Simulation summary

When an O atom (of a hydroxyl; neighbours Zn at 1.96 Å (which has 4 O), Ga at 2.01 Å (4 O); H at 0.980 Å; 0.98 Å from the defect) at interstitial H (charge -1; as a hydroxyl; nearest metals Ga at 2.6 Å, Zn at 2.6 Å, Zn at 2.7 Å, In at 3.0 Å and Ga at 3.2 Å) in amorphous InGaZnO4 (a-InGaZnO4) is calculated with LAK on r²SCAN geometries (remark: such values missed their lab check; a learned potential made the glass; it may ionize in a larger cell; metals trap two of the electrons, and in HSE06 such forms are almost never as stable as charge +1; includes a lasting rearrangement of the glass), the nuclear quadrupole coupling constant C_Q of ¹⁷O is 6.33 MHz and the asymmetry ηQ of the quadrupole coupling tensor is 0.88.